We ran GGA-PBEsol on BIBO (BiB3O6) and found that its ε(0) is 8. In experiments on it, the static permittivity is 13.8 (α, single crystal, 298 K, component eps33, constant stress).
We ran GGA-PBEsol on Mg2Cd2S2TeSe [Pm] (remark: doubtful) and found that its ε(0) is 9.